DFT results

Calculations on an O atom (of a hydroxyl; neighbours Zn at 2.00 Å (which has 4 O), In at 2.17 Å (5 O); H at 0.970 Å; 0.97 Å from the defect) at interstitial H (charge +1; as a hydroxyl; nearest metals Zn at 2.4 Å, Ga at 2.5 Å, In at 2.8 Å, In at 2.9 Å and Zn at 2.9 Å) in amorphous InGaZnO4 (1 eV broadening, energy scale calibrated to ZnO's measured peak) with LAK with a full core hole on r2SCAN geometries (remark: not checked against measurements; a learned potential made the glass; includes a lasting rearrangement of the glass) yield a peak cross-section of the O K-edge absorption (1st of 2 peaks) of 1.28 Mb and a peak cross-section of the O K-edge absorption (2nd of 2 peaks) of 0.48 Mb.

Calculations on an O atom (neighbours Zn at 1.92 Å (which has 4 O), Zn at 1.97 Å (6 O), In at 2.12 Å (5 O), Ga at 2.17 Å (6 O); 2.95 Å from the defect) at an O vacancy (charge 0; the missing O was bonded to 1 In, 1 Ga and 2 Zn; nearest metals Zn at 1.8 Å, Ga at 2.1 Å, In at 2.5 Å, Zn at 2.6 Å and Zn at 2.9 Å) in a-In–Ga–Zn–O with cation ratio In:Ga:Zn = 1:1:2 (1 eV broadening, energy scale calibrated to ZnO's measured peak) with LAK with a full core hole on r2SCAN geometries (remark: not checked against measurements; a learned potential made the glass) yield a peak cross-section of the O K-edge absorption (1st of 3 peaks) of 1.15 Mb, a peak cross-section of the O K-edge absorption (2nd of 3 peaks) of 0.73 Mb and a peak cross-section of the O K-edge absorption (3rd of 3 peaks) of 0.46 Mb.